[DFT-r2SCAN] In3Te2 [R-3m]: mass density = 5.33 g/cm3, ΔE vs. competing phases = 178 meV per atom, cohesive energy of the solid = 2.55 eV atom⁻¹, density of states at the Fermi level = 0.28 per eV per atom
[DFT-HSE06] Mg2NbN3 [C2/c]: calculated Eg (direct) = 3.02 eV
[AMSET without the carriers' screening of phonons (r2SCAN's bands fitted to HSE06's, with spin-orbit coupling)] monoclinic LaVO4, temperature: 900, bands: hse06, carriers: electrons, doping: 19: n-type Seebeck coefficient S (10¹⁹ cm⁻³, 900 K, AMSET) = -622 uV/K, n-type PF_max at 900 K calculated with AMSET = 0.7 μW/(cm K²), maximum n-type power factor along the best axis at 900 K (AMSET) = 0.8 μW/(cm K²), n-type power factor anisotropy at 900 K (AMSET, best-axis peak over worst-axis value at the same doping) = 1.6, peak n-type ZT at 900 K with an assumed lattice thermal conductivity = 0.06
[optB86b-vdW] Ca3SnSe4 [R-3m]: V/N = 26.3 A^3/atom
[r2SCAN+rVV10] AgCd2InSe4 [Cm]: calculated bandgap = 0.18 eV
[perturbation theory (r2SCAN)] AsSe2 [P21], temperature: 600, bands: hse06, carriers: electrons, doping: 19: optical dielectric constant (AMSET input) = 10.2
[Boltzmann equation in r2SCAN] Y2SiTe [I41/amd], temperature: 300, grain: 50: average frequency-normalised phonon linewidth at 300 K (Boltzmann transport, r2SCAN) = 0.85 %, coherence fraction κC/(κP + κC) at 300 K from r2SCAN BTE calculations = 1.30 %
[r2SCAN+rVV10] Ca2YAu3 [Cmcm]: mass density = 8.70 g/cm3, ΔE vs. competing phases = 8 meV per atom, cohesive energy of the solid = 4.22 eV atom⁻¹, density of states at the Fermi level = 0.48 per eV per atom